{"compound": "SnHgCuAgTe4", "space_group": "I-4, tetragonal", "method": "r2SCAN+rVV10", "formation enthalpy [eV per atom]": -0.15}
{"compound": "KDy(CO3)2", "space_group": "C2/c", "method": "r2SCAN+rVV10", "formation enthalpy [eV per atom]": -2.37}
{"compound": "GaMoNbC", "space_group": "P6_3mc, hexagonal", "method": "r²SCAN", "formation enthalpy [eV per atom]": -0.37}
{"compound": "Ni5MgB2", "space_group": "Immm, orthorhombic", "method": "r²SCAN", "formation enthalpy [eV per atom]": -0.24}
{"compound": "SmGd3Al4O12", "space_group": "Pm", "method": "r²SCAN", "formation enthalpy [eV per atom]": -3.59}
{"compound": "chalcopyrite ZnGeP2", "space_group": "I-42d, tetragonal", "method": "r²SCAN", "formation enthalpy [eV per atom]": -0.29, "measured": "formation enthalpy = -96.7 kJ/mol, or -0.251 eV/atom"}
{"compound": "Sc3SiTe2", "space_group": "C2/m, monoclinic", "method": "r2SCAN+rVV10", "formation enthalpy [eV per atom]": -1.22}
{"compound": "half-Heusler BiPtY", "method": "GGA-PBEsol", "formation enthalpy [eV per atom]": -1.06}
{"compound": "Ir3Si", "space_group": "I4/mcm, tetragonal", "method": "r²SCAN", "formation enthalpy [eV per atom]": -0.40, "measured": "formation enthalpy = -36.7 kcal/mol (298 K)"}
{"compound": "AgCd2InS4", "space_group": "Cm", "method": "HSE", "formation enthalpy [eV per atom]": -0.64}
{"compound": "Pd2LaO4", "space_group": "I4_1/a, tetragonal", "method": "r²SCAN", "formation enthalpy [eV per atom]": -1.77}
{"compound": "Zn2CaLi4", "space_group": "Cmmm, orthorhombic", "method": "r²SCAN", "formation enthalpy [eV per atom]": -0.11}
{"compound": "ZrCe2O6", "space_group": "P-3m1, trigonal", "method": "r2SCAN+rVV10", "formation enthalpy [eV per atom]": -3.74}
{"compound": "stannite HgCu2GeS4", "space_group": "I-42m, tetragonal", "method": "r²SCAN", "formation enthalpy [eV per atom]": -0.38}
{"compound": "V5Mg8O16", "space_group": "P1, triclinic", "method": "r2SCAN+U", "formation enthalpy [eV per atom]": -2.78}
{"compound": "ZnCd2Hg2Te5", "space_group": "C2, monoclinic", "method": "r2SCAN+rVV10", "formation enthalpy [eV per atom]": -0.38}